First-principles data

Formula	System	Method	Remark	C_Q (e²qQ/h) of ¹¹⁵In [MHz]	EFG tensor asymmetry
low-density amorphous structure of InGaZnO₄ at 5.24 grams per cubic centimetre	In atom (bonded to 6 O at 2.09 to 2.63 Å), quenched structure 4, no defects	DFT (r2SCAN)	such values missed their lab check, which had only other elements; a learned potential made the glass	-118	0.67